- zincblende gallium monoarsenide, N–vacancy complex (N_As–V_Ga), -3 charge state, C_3v configuration: PBEsol at r2SCAN's lattice ⟨d(N–Ga)⟩ (defect N, 3 neighbors, 64-site cell, 1 k-point) 1.922 Å
- zinc-blende GaP (space group F-43m), Mg on Ga's site next to N on P's site, charge -1, C3v symmetry: RPBE at r2SCAN's lattice ⟨d(N–Ga)⟩ (defect N, 3 neighbors, 64-site cell, 1 k-point) 2.020 Å, d(Mg–N) at the defect (64-atom host supercell, 1 k-point) 2.104 Å